1. orthorhombic La₂AlTe (#63), (010) facet: r2SCAN E_surf 0.34 J/m²
2. CuGa3As2Te2 (P-4m2), (114) surface: the study of adsorption in HSE06+D4 (starting from r²SCAN's structures) adsorption energy ΔE_O calculated with HSE06+D4 1.03 eV, adsorption energy ΔE_S calculated with HSE06+D4 -0.01 eV, HSE06+D4 adsorption energy difference (O minus S) 1.042 eV
3. ZnBeTe2 (I-42d): HSE06 calculated band gap 2.80 eV
4. tetragonal Nb₈Rh₂₃Al (#123): r2SCAN modulus of elasticity in shear 145 GPa, elastic modulus 369 GPa